Sr$_2$ZrCl$_8$ (#14) by r²SCAN+rVV10 → computed minimum direct energy gap 3.80 eV
NaCa$_3$OsO$_6$ (#167) by r2SCAN → computed minimum direct energy gap 1.45 eV
Cs$_2$KAg$_3$Sb$_2$ (#166) by HSE06 → computed minimum direct energy gap 2.01 eV
RhTe$_6$Cl$_3$ (#167) by r²SCAN+D4 → computed minimum direct energy gap 1.42 eV
Li$_3$TcO$_5$ (#2) by HSE06 → computed minimum direct energy gap 2.92 eV
NiMn$_4$Fe$_3$O$_8$ (#148) by PBE+U → computed minimum direct energy gap 1.35 eV
NaGeCl$_3$ (#198) by HSE06 → computed minimum direct energy gap 4.68 eV
Ba2Cu3O4Cl2 (I4/mmm) by HSE06 → computed minimum direct energy gap 2.69 eV
Li$_2$Ti$_3$O$_6$ (#36) by r²SCAN+U → computed minimum direct energy gap 0.64 eV
LiLuO$_2$ (#156) by HSE06 → computed minimum direct energy gap 5.85 eV, D$_{calc}$ 7.11 g/cm3
La$_2$TiN$_2$S$_2$ (#42) by HSE06 → computed minimum direct energy gap 1.82 eV
SrCeN$_2$ (#166) by HSE06 → computed minimum direct energy gap 2.12 eV
LaAuO$_3$ (#13) by HSE06 → computed minimum direct energy gap 3.26 eV, D$_{calc}$ 8.64 g/cm3, E$_{hull}$ (compound itself excluded from the hull) 34 meV per atom
Cs$_4$Al$_3$Cl$_{13}$ (#146) by HSE06 → computed minimum direct energy gap 6.12 eV
HoO(OH) (Pmn21) by r2SCAN (remark: 4f levels left out) → computed minimum direct energy gap 5.39 eV
RhSbTe (#198) by r²SCAN+rVV10 → computed minimum direct energy gap 0.78 eV